Y₈Si₃Te₃Se (R3̄m), neutral Si vacancy, simulation box of 30 atoms by SG4 → density of states within about 0.4 eV of the Fermi energy 0.499 states/eV per atom
Ru₄Al₃B₂ (P4/mmm) by BEEF-vdW → density of states within about 0.4 eV of the Fermi energy 0.282 states/eV per atom
BiInTe₃ (P1̄), neutral Bi on the Te site (next to 3 Bi), 30-atom cell, chemical potentials of the pure elements by MS1 (remark: doubtful: it includes the strain energy of another functional's geometry) → E_form 0.95 eV
Fe₄Ni (R3̄m), (101̄1) surface, 4.2 Å thick layer by LDA → calculated band gap 0.00 eV